DFT results

Calculations on KLi2P (R3m) with MVS (remark: doubtful) yield a hole mass (harmonic mean over directions) of 0.624 m_e.
With rev-vdW-DF2, we obtain for K3CdH5 (I4/mcm) a calculated band gap of 3.49 eV.
Calculations on CoNiTe2O2 (P4mm) with DFT (PBEsol) yield a volume of 17.3 Å³/atom.
Calculations on KCaSb (P6_3/mmc) with PET-OMAD-S (machine-learned potential) yield a bulk modulus of 29 GPa.
With r2SCAN meta-GGA, we obtain for In2AlP2Sb (Cm) a density of 4.590 g/cm³, a mean distance to the nearest neighbour of 2.494 Å, a lattice constant a of 13.99 Å, a lattice constant b of 4.203 Å, a lattice constant c of 5.966 Å and a β of the conventional cell of 114.7 °.
Calculations on Sc2CoAg (P4/mmm) (at 1.5 GPa) with DFT-LDA yield a density of states within about 0.2 eV of the Fermi level of 0.783 states/eV per atom, a mean Fermi velocity of 3.759 10⁵ m/s, a spin polarisation near the Fermi level of -1.48 % and a largest spin moment on one atom of 0.312 μB.
Calculations on BaCaCu2Zn2 (P-3m1) with HSE06 hybrid DFT yield a volume of 24.2 Å³/atom.
Calculations on VRu2Zn (P4/mmm) with PBEsol+SOC yield a density of states within about 0.2 eV of the Fermi level of 0.701 states/eV per atom.
With DFT (PBEsol), we obtain for Na2InYIBr5 (P1) an elastic Debye temperature of 119.6 K.
With DFT (PBEsol), we obtain for digallium pentatelluride (Ga2Te5) (I4/m) a volume of 29.9 Å³/atom.
Calculations on KNaBa2Br6 (R3) (-0.75% biaxial strain in the (0001) plane) with r2SCAN meta-GGA yield a strain normal to the (0001) plane of 1.070 %.
With DFT (PBEsol), we obtain for TaVGa (Imma) (+0.5% biaxial strain in the (100) plane) a volume of 14.9 Å³/atom.